crystal & space group & method & remark & result \\
\hline
Sc2InGaS6 & Cm & DFT-LDA & - & B_0 57 GPa \\
CSi3 & P3m1, #156 & PET-MAD-S 1.6 (machine-learned potential) & without LO-TO splitting & maximum zone-center phonon frequency (no LO-TO splitting) 758 1/cm \\
Ge2MoNi3Si2 & Pm, #6 & MACE-MPA-0 (machine-learned potential) & without LO-TO splitting & maximum zone-center phonon frequency (no LO-TO splitting) 356 1/cm \\
MoSe2Te2W & P-6m2, #187 & PBE+D3(BJ) & - & electron effective mass 0.70 m0 \\